Computed values

## isolated slab with 6 metal-atom layers built from bulk P42/nmc ZrO₂ in the (101) orientation, indices referred to a 3.6 × 3.6 × 5.2 Å cell, clean surfaces, 1 Sr substituting for Zr and 1 O vacancy per 45 Å² surface cell, dopants in the top cation layer
LDA on r2SCAN+rVV10 geometries results
remark: the same calculation in r2SCAN+rVV10 missed its lab check; the doped film is only metastable with the dopants in the middle
segregation energy from the film's middle (negative if favorable): -1.993 eV per Sr

## free-standing Hf₀.₅Zr₀.₅O₂ slab (parent phase: polar orthorhombic Pca21, orientation: (100), cation layers: 6), polar axis c, Hf and Zr in alternate planes, 1×2 cell, bare, doped with 1 Sr for Hf and 1 O vacancy per 51 Å² cell, dopants in the outermost cation layer at the face with the lower vacuum level before doping
one-shot HSE06 on r2SCAN+rVV10 orbitals and geometries results
remark: the same calculation in r2SCAN+rVV10 missed its lab check
segregation energy from the film's middle (negative if favorable): -1.847 eV per Sr